Calculated properties

We ran transition-state theory on HSE06-D3(BJ)//r²SCAN+rVV10 (no better than guessing on published processes) on the initial uptake of PH3 with no inhibitor on bare Si(100)-p(2x2) slab with buckled dimers compared with an amorphous HfO₂ slab terminated by 6.7 OH per nm² (precursor supplied at 10 Pa) (remark: r2SCAN+rVV10 missed its lab check on sticking probabilities; first steps on ideal surfaces, not a film's selectivity; one patch of a glass that a learned potential made; the limits are for a further step that takes 1 s or no time; this approach missed its lab check on selectivity; uptake on HfO2 may be too low; uptake on bare Si may be too low) and found that its log10 relative uptake rate (bare Si vs. HfO₂, 400 °C, lower limit) is 4.6, its log10 relative uptake rate (bare Si vs. HfO₂, 500 °C, lower limit) is 2.8, its log10 relative uptake rate (bare Si vs. HfO₂, 600 °C, lower limit) is 1.1, its high end of the range of log10(rate of uptake on adsorbate-free Si / rate on HfO₂) at 400 °C is 15.7, its high end of the range of log10(rate of uptake on adsorbate-free Si / rate on HfO₂) at 500 °C is 15.1 and its high end of the range of log10(rate of uptake on adsorbate-free Si / rate on HfO₂) at 600 °C is 13.7.